Crystal  Space group  Case  Theory  Remark  Result
BaCuScS₃  Cmcm, orthorhombic  -  a photodiode's simulation (drift-diffusion, with HSE06's gap and AMSET on r²SCAN's bands)  -  photodiode 3 dB bandwidth 1.40 GHz; efficiency-bandwidth product 1.40 GHz; photodiode saturation current density 133.9 A/cm²; quantum efficiency η at λ = 248 nm 100 %
ZrNi₆Si₆  P6/mmm, hexagonal  -  DFT-r2SCAN  -  bulk modulus K 195 GPa
Ag₂GaBO₄  I4̄, tetragonal  -  DFT-HSE06  -  magnetic moment per atom 0.0 Bohr magnetons per atom
spinel mercury chromite  -  (210) surface  DFT-r2SCAN  -  surface energy per unit area 1.4 J/m2
Pt₂MnSi  Cmcm, orthorhombic  -  DFT-r2SCAN  -  width of the spectral range with hyperbolic behavior 0.00 eV; CIELAB chroma 0.0; color coordinate L* 75; a* 0.00; CIE b* 0.0; minimum principal-axis plasma energy ħω_p,min 3.82 eV
YMoB₄  Pbam, orthorhombic  -  Boltzmann equation in r²SCAN  -  coherence fraction κ_C/(κ_P + κ_C) at 300 K from r2SCAN BTE calculations 0.67 %; lattice thermal conductivity anisotropy ratio κ_max/κ_min at 300 K (BTE, r2SCAN) 1.25; lattice thermal conductivity along the least conductive direction at 300 K (BTE, r2SCAN) 39.16 W m⁻¹ K⁻¹; average phonon broadening relative to mode frequency at 300 K from the BTE with the r2SCAN functional 0.39 %; lattice thermal conductivity (κ_xx + κ_yy + κ_zz)/3 at 300 K in r2SCAN 43.6 W m⁻¹ K⁻¹
Bi₃Se₂S  P3̄m1, trigonal  -  HSE06, intrinsic part, bands filled at 300 K  -  HSE06 SHC 79 ħ/e S/cm; SHC for spin along the spin-current direction (HSE06) 86 ħ/e S/cm
Heusler Co₂MnGa  -  j: 0.5, double counting: fixed, bands: r2scan, kelvin: 600  r²SCAN+DMFT at 600 K with J = 0.5 eV and a fixed double counting, paramagnetic, with an assumed rate for phonons  -  ρ (paramagnetic, DMFT, T = 600 K) 170 uOhm cm; S(600 K) from paramagnetic DMFT -16 μV K⁻¹
TbPd₂Cu₃  P6/mmm, hexagonal  (101̄0) surface  DFT-r2SCAN  -  surface energy per unit area 1.6 J/m2
AsTeSe4  C2/m  -  r²SCAN+D4  -  bulk modulus K 34 GPa
Sm₃Au₃Bi₄  I4̄3d, cubic  (310) surface  DFT-r2SCAN  may be polar  surface energy per unit area 0.8 J/m2
antiperovskite Mn₃ZnN  -  -  DFT-r2SCAN  -  density 6.62 g/cc; energy above the convex hull of competing phases -32 meV per atom; cohesive energy 3.56 eV per atom; density of states at the Fermi level 0.37 per eV per atom
InGaS₃  P6₁, hexagonal  -  r²SCAN+rVV10 with independent particles and HSE06's gap, at 589 nm  -  birefringence at 589 nm (if below the direct band gap) 0.029; real part of the refractive index at 589 nm (provided the direct gap exceeds the photon energy) 2.50
Nb₃Mo₅  Im3̄m, cubic  -  r²SCAN, for the best-conducting or the mean polarisation  above a zero of ε1 at 3.17 eV that is too damped to count  lowest plasmon energy (best-conducting or mean polarization) 11.15 eV
Cs2NaInF6  Fm-3m  (210) surface  DFT-r2SCAN  -  surface energy per unit area 0.5 J/m2
ZnNiP₄O₁₂  C2/c, monoclinic  (001) surface  r²SCAN+U  -  surface energy per unit area 0.9 J/m2